Calculated properties

| formula | case | functional | remark | energy of the transition state relative to the gas-phase reactant [eV] |
|---|---|---|---|---|
| dissociation of adsorbed HCOOH to adsorbed HCO and OH on the Ru(101̄5) surface with CO preadsorbed at a coverage of 8.9 nm⁻² | simulation cell of 1.35 nm² in the surface plane | rev-vdW-DF2 | this method missed its lab check on clean surfaces' barriers; the barrier may be too high, as the path starts above the reactants' lowest state; the layer rearranges into a higher form than its reference, and a lower one may exist; the search may have missed a lower arrangement of the layer; any barrier to entering the layer is left out | 0.16 |
| elementary step MoI₄* → MoI₃* + I* on Si-covered Mo(110) with 10.7 preadsorbed Si atoms per nm² | simulation cell of 1.12 nm² in the surface plane | optB88-vdW//rev-vdW-DF2 | the same calculation in rev-vdW-DF2 missed its lab check on clean surfaces' barriers | -2.91 |